First-principles data

| compound | symmetry | system | functional | remark | lowest resonance frequency in phonon scattering from the phase shifts, including broad resonances [THz] |
|---|---|---|---|---|---|
| Si | - | tantalum at a substitutional site (TaSi), defect charge +1, Ta relaxes away from the ideal site | r2SCAN + T-matrix | not checked against measurements | 2.0 |
| sapphire (Al<sub>2</sub>O<sub>3</sub>) | - | chlorine incorporated on the oxygen sublattice (ClO), net charge +1 e | PBEsol (partly with r2SCAN force constants) + T-matrix | not checked against measurements; the defect's scattering is probably a little low; a charged defect's resonance can depend on the cell's size | 5.7 |
| 3C-SiC | - | iodine incorporated on the carbon sublattice (IC), net charge +3 e | HSE06 (partly with r2SCAN force constants) + T-matrix | not checked against measurements; the defect's scattering is probably a little low; a charged defect's resonance can depend on the cell's size; from a small supercell, whose images affect the defect strongly | 4.0 |
| ZnInGaO<sub>4</sub> | No. 160 | iron incorporated on the zinc sublattice (FeZn), ordered configuration, +2 charge state, 4 unpaired spins | r2SCAN + T-matrix | not checked against measurements; the defect's scattering is probably a little low; a charged defect's resonance can depend on the cell's size; leaves out scattering by the defect's spin or reorientation; the real, disordered material conducts heat much less well | 2.2 |
| monoclinic HfO2 | P21/c | F on O's site, threefold O site, charge -1 | HSE06 (partly with r2SCAN force constants) + T-matrix | not checked against measurements; the defect's scattering is probably a little low; a charged defect's resonance can depend on the cell's size; the change in the bonds probably reaches beyond the atoms calculated; the host's anharmonic force constants fit less well than usual | 5.7 |
| zinc-blende InP | F-43m | Au on In's site, neutral, 2 unpaired electrons | PBEsol (partly with r2SCAN force constants) + T-matrix | not checked against measurements; leaves out scattering by the defect's spin or reorientation; from a small supercell, whose images affect the defect strongly; sensitive to a small gap between the defect's levels | 1.2 |
| cubic diamond (C) | - | tungsten interstitial (W<sub>i</sub>), electrically neutral | PBEsol (partly with r2SCAN force constants) + T-matrix | not checked against measurements; from a small supercell, whose images affect the defect strongly | 5.0 |
| beta-Ga2O3 | C2/m | vacancy on O's site, fourfold O site, neutral | PBEsol (partly with r2SCAN force constants) + T-matrix | not checked against measurements; a lower structure may have been missed; this charge state may not be the stable one | 2.4 |